Simulation summary

cubic perovskite CsSrF3 by r2SCAN meta-GGA -> field gradient Vzz (Cs) 0.00 ×10²¹ V/m², field gradient Vzz (Sr) 0.00 ×10²¹ V/m², field gradient Vzz (F) -0.71 ×10²¹ V/m², field gradient's asymmetry (F) 0.00
CsKAs2P (Fmmm) by r2SCAN+rVV10 shifted to the HSE06 gap -> refractive index at 589 nm (along a) 2.37, refractive index at 589 nm (along b) 2.08, refractive index at 589 nm (along c) 0.93
La5AgZn4 (P4/mmm) by r2SCAN meta-GGA -> mean Bader basin volume (La) 25.6 Å³, mean Bader basin volume (Ag) 30.4 Å³, mean Bader basin volume (Zn) 27.1 Å³
BaGdSi4N7 (P6_3mc) by r2SCAN meta-GGA -> formation energy -1.4 eV per atom